## the gas-phase protolysis SiBr3F + HF → SiBr2F2 + HBr
CCSD(T)//ωB97X-D3(BJ) results
reaction enthalpy at 298 K: -61.7 kJ/mol

## the gas-phase protolysis Ti(CH3)Cl3 + (CH3)2NNH2 → Ti(CH3N(CH3)NH)(CH3)Cl2 + HCl
ωB97M-V//ωB97X-D3(BJ) results
remark: this method missed its lab check on transition metals' reaction enthalpies
reaction enthalpy at 298 K: 12.3 kJ/mol
Gibbs energy of reaction at 100 °C and 1 bar: 23.0 kJ/mol
Gibbs energy of reaction at 200 °C and 1 bar: 26.0 kJ/mol
Gibbs energy of reaction at 300 °C and 1 bar: 28.9 kJ/mol
Gibbs energy of reaction at 400 °C and 1 bar: 31.6 kJ/mol

## protonolysis channel of the gas-phase AlF₃ + CH₃C(O)OH reaction leading to Al(CH₃C(O)O)F₂ + HF
r2SCAN-D4//ωB97X-D3(BJ) results
reaction enthalpy at 298 K: -51.3 kJ/mol

## gas-phase ligand exchange Hf(N(CH3)2)4 + AlI3 → Hf(N(CH3)2)3I + Al(N(CH3)2)I2
PBE0-D3(BJ)//ωB97X-D3(BJ) results
remark: not checked against measurements
reaction enthalpy at 298 K: -67.7 kJ/mol

## Ir(acac)(CO)₂ + H₂S → IrH(acac)(SH)(CO)₂ (gas-phase oxidative addition), acac: acetylacetonate
ωB97M-V//ωB97X-D3(BJ) results
remark: this method missed its lab check on transition metals' reaction enthalpies
reaction enthalpy at 298 K: -24.2 kJ/mol
Gibbs energy of reaction at 100 °C and 1 bar: 30.4 kJ/mol
Gibbs energy of reaction at 200 °C and 1 bar: 45.4 kJ/mol
Gibbs energy of reaction at 300 °C and 1 bar: 60.3 kJ/mol
Gibbs energy of reaction at 400 °C and 1 bar: 75.0 kJ/mol

## gas-phase reaction of the precursor Rh(C₂H₄)(acac) with the co-reactant GeH₄, giving RhH(C₂H₄)(GeH₃)(acac) by oxidative addition, acac: acetylacetonate
PW6B95-D3(BJ)//ωB97X-D3(BJ) results
remark: the same calculation in ωB97M-V missed its lab check on transition metals' reaction enthalpies; the bond is only partly broken in the product
reaction enthalpy at 298 K: -135.5 kJ/mol

## gas-phase abstraction Ir(EtCp)(CO)2 + O → Ir(cyclo[C(CHCH3)CHCHCHCH])(CO)2 + OH
PBE0-D3(BJ)//ωB97X-D3(BJ) results
remark: the same calculation in ωB97M-V missed its lab check on transition metals' reaction enthalpies
reaction enthalpy at 298 K: -69.4 kJ/mol

## the gas-phase protolysis Pt(MeCp)(CH3)2F + HF → Pt(MeCp)(CH3)F2 + CH4
r2SCAN-D4//ωB97X-D3(BJ) results
remark: the same calculation in ωB97M-V missed its lab check on transition metals' reaction enthalpies
reaction enthalpy at 298 K: 5.1 kJ/mol

## metathesis reaction HfF₄ + Ga(CH₃)₃ → Hf(CH₃)F₃ + Ga(CH₃)₂F in the gas phase
r2SCAN-D4//ωB97X-D3(BJ) results
remark: not checked against measurements
reaction enthalpy at 298 K: 81.7 kJ/mol

## formation of MoH(CH₂CHCHCH₂)₂(SiHCl₂) from Mo(CH₂CHCHCH₂)₂ and SiH₂Cl₂ by gas-phase oxidative addition
ωB97M-V//ωB97X-D3(BJ) results
remark: this method missed its lab check on transition metals' reaction enthalpies; the bond is only partly broken in the product
reaction enthalpy at 298 K: -184.8 kJ/mol
Gibbs energy of reaction at 100 °C and 1 bar: -109.9 kJ/mol
Gibbs energy of reaction at 200 °C and 1 bar: -89.5 kJ/mol
Gibbs energy of reaction at 300 °C and 1 bar: -69.1 kJ/mol
Gibbs energy of reaction at 400 °C and 1 bar: -48.9 kJ/mol

## metathesis reaction HfHI₃ + BH₃ → HfH₂I₂ + BH₂I in the gas phase
ωB97M-V//ωB97X-D3(BJ) results
remark: not checked against measurements
reaction enthalpy at 298 K: 121.1 kJ/mol
Gibbs energy of reaction at 100 °C and 1 bar: 110.4 kJ/mol
Gibbs energy of reaction at 200 °C and 1 bar: 106.7 kJ/mol
Gibbs energy of reaction at 300 °C and 1 bar: 102.8 kJ/mol
Gibbs energy of reaction at 400 °C and 1 bar: 98.8 kJ/mol

## bimolecular gas-phase abstraction step NH₂ + W(CH₃)₆ → NH₃ + W(CH₂)(CH₃)₅
r2SCAN-D4//ωB97X-D3(BJ) results
remark: the same calculation in ωB97M-V missed its lab check on transition metals' reaction enthalpies; a species has a lower, rearranged form
reaction enthalpy at 298 K: -44.1 kJ/mol

## the gas-phase protolysis RuH2F3 + H2 → RuH3F2 + HF
PW6B95-D3(BJ)//ωB97X-D3(BJ) results
remark: the same calculation in ωB97M-V missed its lab check on transition metals' reaction enthalpies; a species has a lower, rearranged form; a species is a high-lying doublet, not what would really form
reaction enthalpy at 298 K: -136.5 kJ/mol

## bimolecular gas-phase abstraction step NH₂ + RhH(PF₃)₄ → NH₃ + Rh(PF₃)₄
r2SCAN-D4//ωB97X-D3(BJ) results
remark: the same calculation in ωB97M-V missed its lab check on transition metals' reaction enthalpies
reaction enthalpy at 298 K: -115.8 kJ/mol

## the gas-phase reaction Mo(MeCp)(CO)(NO) + Si(OH)(CH3)(OSiH3)2 → MoH(OSi(CH3)(OSiH3)2)(MeCp)(CO)(NO), second reactant: a molecular model of a silanol beside a methyl; surface modeled: a low-k organosilicate
PBE0-D3(BJ)//ωB97X-D3(BJ) results
remark: not checked against measurements; the path may end in a higher isomer of the product
reaction enthalpy at 298 K: -121.1 kJ/mol

## gas-phase ligand exchange Rh(acac)(cod) + Al(CH3)2Cl → Rh(cod)Cl + Al(acac)(CH3)2, acac: acetylacetonate, cod: 1,5-cyclooctadiene
PBE0-D3(BJ)//ωB97X-D3(BJ) results
remark: not checked against measurements
reaction enthalpy at 298 K: -46.9 kJ/mol

## protonolysis channel of the gas-phase SnCl₄ + (CH₃)₂NNH₂ reaction leading to Sn(CH₃N(CH₃)NH)Cl₃ + HCl
r2SCAN-D4//ωB97X-D3(BJ) results
reaction enthalpy at 298 K: 59.2 kJ/mol

## the gas-phase oxidative addition Rh(C2H4)(acac) + HBr → RhH(C2H4)(acac)Br, acac: acetylacetonate
PW6B95-D3(BJ)//ωB97X-D3(BJ) results
remark: the same calculation in ωB97M-V missed its lab check on transition metals' reaction enthalpies
reaction enthalpy at 298 K: -131.5 kJ/mol

## Ti(OH)Cl₃ + H₂O → Ti(OH)₂Cl₂ + HCl (gas-phase protonolysis)
PBE0-D3(BJ)//ωB97X-D3(BJ) results
remark: the same calculation in ωB97M-V missed its lab check on transition metals' reaction enthalpies
reaction enthalpy at 298 K: 16.3 kJ/mol

## gas-phase protolysis B(CH3)3 + CH3C(O)OH → B(CH3)2(OC(CH3)(O)) + CH4
PW6B95-D3(BJ)//ωB97X-D3(BJ) results
reaction enthalpy at 298 K: -114.1 kJ/mol

## reaction CpNi(NO)(g) + HCOOH(g) → Ni(HCOO)(NO)(g) + C5H6(g)
r2SCAN-D4//ωB97X-D3(BJ) results
remark: the same calculation in ωB97M-V missed its lab check on transition metals' reaction enthalpies; spin-contaminated
reaction enthalpy at 298 K: 89.7 kJ/mol

## the gas-phase protolysis VCl4 + HN(CH3)2 → V(N(CH3)2)Cl3 + HCl
ωB97M-V//ωB97X-D3(BJ) results
remark: this method missed its lab check on transition metals' reaction enthalpies
reaction enthalpy at 298 K: -18.5 kJ/mol
Gibbs energy of reaction at 100 °C and 1 bar: -17.0 kJ/mol
Gibbs energy of reaction at 200 °C and 1 bar: -16.5 kJ/mol
Gibbs energy of reaction at 300 °C and 1 bar: -16.1 kJ/mol
Gibbs energy of reaction at 400 °C and 1 bar: -15.9 kJ/mol

## reaction of NbCl₅ with Si₂Cl₆ to form Nb(SiCl₃)Cl₄ and SiCl₄ in the gas phase
PBE0-D3(BJ)//ωB97X-D3(BJ) results
remark: not checked against measurements
reaction enthalpy at 298 K: 9.0 kJ/mol

## gas-phase ligand exchange Ru(CH3)Cp(CO)2 + Al(CH3)3 → Ru(CH3)2(CO)2 + Al(CH3)2Cp
PBE0-D3(BJ)//ωB97X-D3(BJ) results
remark: not checked against measurements
reaction enthalpy at 298 K: 197.2 kJ/mol